Computed values

Crystal  System  Method  Remark  log₁₀ of the equilibrium fractional surface coverage of the undissociated molecule at 250 °C, reactions excluded
methylated amorphous SiO2 (a model of SiOCH), with 2.8 Si-CH3 and 1.4 OH per nm²  tricarbonyl(trimethylenemethane)ruthenium adsorbed on a full inhibitor layer of butyl(dimethylamino)dimethylsilane (bound by SiMe2(nBu)(NMe2) + H* → SiC6H15* + C2H7N; 0.7 per nm²), 1.45 nm² cell, gas at 10 Pa  transition-state theory on r2SCAN+rVV10  not checked against measurements; one patch of a glass that a learned potential made; the slab may have a lower form; with estimated vibrations  -8.3